Calculated properties

r²SCAN+rVV10 predicts that tetragonal Gd2BiO2 (001) on cubic LiF (100) has a shortest interatomic distance across the interface of 3.39 Å and a dipole-induced potential shift at the interface of 0.233 eV.
r2SCAN predicts that HfWC2 (P63/mmc) has an average volume per atom of 11.2 A^3/atom.
dielectric-dependent PBE0 predicts that an a-Al2O3/GaN stack (remark: a learned potential made the glass) has a calculated insulator bandgap Eg of 7.25 eV.
r²SCAN+rVV10 with HSE06 band edges gives hexagonal NbAu2 (10-11)/cubic CaO (100) (remark: this method failed a lab check: a barrier's change between two metals on one substrate) a Schottky barrier Φn of 2.09 eV and a Schottky barrier Φp of 3.23 eV.